First-principles data

* tetragonal Fe4CoNi3 (space group I4/mmm, tetragonal): MEAM (force field) lowest q = 0 optical phonon frequency ν_opt (minus sign if imaginary) -67.11 1/cm
* rhombohedral Ga5SbP2As4 (space group R3, rhombohedral): MACE-MPA-0 (machine-learned potential) lowest q = 0 optical phonon frequency ν_opt (minus sign if imaginary) 46.82 1/cm
* Cd2Ge (space group Fm-3m): PBEsol lowest q = 0 optical phonon frequency ν_opt (minus sign if imaginary) 96.87 1/cm
* monoclinic TaNbO5 (space group Pm, monoclinic), ε_biax = +2.4% in the (001) plane, all other strains zero: PBEsol lowest q = 0 optical phonon frequency ν_opt (minus sign if imaginary) -328.5 1/cm
* LiRuCd2 (space group Fm-3m): PET-OMAD-S (machine-learned potential) lowest q = 0 optical phonon frequency ν_opt (minus sign if imaginary) 136.0 1/cm
* GeZrO4 (space group P-4m2): PBE lowest q = 0 optical phonon frequency ν_opt (minus sign if imaginary) 64.22 1/cm
* Pb4S2SeTe (space group Cmmm): PBE lowest q = 0 optical phonon frequency ν_opt (minus sign if imaginary) -60.15 1/cm
* trigonal ordered Sn0.1875Ge0.8125 (space group P3m1, trigonal): PET-OMat-S (machine-learned potential) lowest q = 0 optical phonon frequency ν_opt (minus sign if imaginary) 25.34 1/cm
* 1T-titanium diselenide, under 1 GPa pressure: PBE+D3(BJ) lowest q = 0 optical phonon frequency ν_opt (minus sign if imaginary) 142.2 1/cm
* Sn2GeSi7 (space group Imm2): GFN1-xTB (tight binding) lowest q = 0 optical phonon frequency ν_opt (minus sign if imaginary) 31.47 1/cm
* α-molybdenum disilicide: PBEsol lowest q = 0 optical phonon frequency ν_opt (minus sign if imaginary) 277.9 1/cm
* tetragonal ordered Ta0.5Nb0.5C (space group P4/mmm, tetragonal), uniaxial strain ε = +1.5% along [110]: PBEsol lowest q = 0 optical phonon frequency ν_opt (minus sign if imaginary) 173.5 1/cm
* orthorhombic In2AlN3 (space group Imm2, orthorhombic): SevenNet-l3i5+D3(BJ) (machine-learned potential) lowest q = 0 optical phonon frequency ν_opt (minus sign if imaginary) 106.2 1/cm
* rhombohedral CdSiN2 (space group R3m, rhombohedral), -1% biaxial strain parallel to (0001): PET-MAD-S 1.6 (machine-learned potential) lowest q = 0 optical phonon frequency ν_opt (minus sign if imaginary) 125.0 1/cm
* cubic Ga4N (space group Pm-3m, cubic): PBE lowest q = 0 optical phonon frequency ν_opt (minus sign if imaginary) -130.1 1/cm
* HgInO2 (space group P63/mmc): MACE-MPA-0 (machine-learned potential) lowest q = 0 optical phonon frequency ν_opt (minus sign if imaginary) -83.10 1/cm
* monoclinic Hf2ZrMoO8 (space group P2, monoclinic): PET-OMat-S (machine-learned potential) lowest q = 0 optical phonon frequency ν_opt (minus sign if imaginary) 107.3 1/cm
* tetragonal LuTaO4 (lutetium tantalate) (space group P-4m2, tetragonal): SevenNet-l3i5 (machine-learned potential) lowest q = 0 optical phonon frequency ν_opt (minus sign if imaginary) -158.4 1/cm
* titanium dioxide-II (space group Pbcn, orthorhombic), uniaxial strain ε = +1% along [001]: vdW-DF-C09 lowest q = 0 optical phonon frequency ν_opt (minus sign if imaginary) 150.6 1/cm
* orthorhombic ordered W0.5Mo0.5 (space group Cmmm, orthorhombic), uniaxial strain ε = +1.5% along [001]: PBEsol lowest q = 0 optical phonon frequency ν_opt (minus sign if imaginary) 137.3 1/cm
* Al2NP (space group P3m1), +2.4% biaxial strain in the (0001) plane: r2SCAN lowest q = 0 optical phonon frequency ν_opt (minus sign if imaginary) 157.5 1/cm
* wurtzite gallium nitride, +2.4% biaxial strain parallel to (10-10): LDA lowest q = 0 optical phonon frequency ν_opt (minus sign if imaginary) 135.8 1/cm
* orthorhombic In2AlPAs2 (space group Imm2, orthorhombic): PBE lowest q = 0 optical phonon frequency ν_opt (minus sign if imaginary) 50.96 1/cm
* trigonal AgCuCl2 (space group P3m1, trigonal): PBE lowest q = 0 optical phonon frequency ν_opt (minus sign if imaginary) 23.16 1/cm
* tetragonal SrRu2As2 (space group I4/mmm, tetragonal), uniaxial strain ε = -2% along [100]: PBEsol lowest q = 0 optical phonon frequency ν_opt (minus sign if imaginary) 101.4 1/cm
* trigonal CoNiAs2 (space group P-3m1, trigonal), uniaxial strain ε = -2.4% along [11-20]: PBE lowest q = 0 optical phonon frequency ν_opt (minus sign if imaginary) 111.2 1/cm
* monoclinic LiAg2 (space group P2/m, monoclinic), uniaxial ε_[010] = +1.5%, ε_⊥ = 0: SevenNet-l3i5 (machine-learned potential) lowest q = 0 optical phonon frequency ν_opt (minus sign if imaginary) 49.21 1/cm
* tetragonal YScN2 (space group P4/mmm, tetragonal): PBEsol lowest q = 0 optical phonon frequency ν_opt (minus sign if imaginary) -123.5 1/cm
* TaW2 (space group Fmmm), -0.75% biaxial strain in the (001) plane: EAM (force field) lowest q = 0 optical phonon frequency ν_opt (minus sign if imaginary) 86.75 1/cm
* orthorhombic Ta2O5 (tantalum pentoxide) (space group Cmmm, orthorhombic), uniaxial ε_[001] = -2.4%, ε_⊥ = 0: PBE lowest q = 0 optical phonon frequency ν_opt (minus sign if imaginary) -138.0 1/cm, average electronic part of the relative permittivity 5.316 [measured: unstrained Ta2O5 (phase not stated): electronic permittivity 4.84 (from refractive index squared)]
* monoclinic In2AlN2Sb (space group Pm, monoclinic): PET-OMat-S (machine-learned potential) lowest q = 0 optical phonon frequency ν_opt (minus sign if imaginary) 25.42 1/cm
* alpha-germanium telluride (space group R3m, rhombohedral): MACE-MPA-0 (machine-learned potential) lowest q = 0 optical phonon frequency ν_opt (minus sign if imaginary) 109.6 1/cm